According to r2SCAN, zinc orthosilicate-II has a high-frequency relative permittivity of 3.22, a lowest optical phonon frequency at Γ of 104 cm^-1 and a highest zone-centre vibrational frequency including the LO shift of 991 cm^-1.